| crystal | symmetry | system | method | volume [Å³/atom] |
|---|---|---|---|---|
| Co₂HfSi₂ | I4/mmm | - | PET-OMat-S (machine-learned potential) | 13.4 |
| RbIF | I4/mmm | - | SevenNet-l3i5 (machine-learned potential) | 31.6 |
| Y3PdAg2 | P4/mmm | - | MACE-MPA-0 (machine-learned potential) | 23.5 |
| Na2CaBr4 | I4/mmm | - | HSE | 35.0 |
| K₂CdGeSe₄ | I4̄ | - | GGA-PBEsol | 29.9 |
| ScBN₂ | P3m1 | - | r²SCAN | 10.2 |
| LaPtPb₂Si | I4mm | -2.4% uniaxial deformation along [110] | PET-OMAD-S (machine-learned potential) | 24.1 |
| CuCo₂Al₃ | I4/mmm | - | EAM (force field) | 13.2 |
| Mo₂Al₃ | I4/mmm | -2.4% equibiaxial strain in (001) | HSE | 14.8 |
| In₄GaAlAs₆ | Cm | +1.6% equibiaxial strain in (001) | GGA-PBEsol | 26.9 |
| ordered Mg₀.₂₅Hg₀.₇₅S | R3m | - | TM | 25.0 |
| Sr₂SiCN₄ | C2/m | -1.6% equibiaxial strain in (001) | MACE-MPA-0 (machine-learned potential) | 19.0 |
| Cr₂Mn₃Al | P4/mmm | +0.75% equibiaxial strain in (100) | TM | 11.3 |
| Sr₆Pt₂Au | P3̄1m | +2.4% equibiaxial strain in (0001) | GGA-PBEsol | 38.3 |
| La2W2C3 | C2/m | - | r²SCAN | 16.5 |
| Co2Pt2Fe | Imm2 | - | GGA-PBEsol | 12.7 |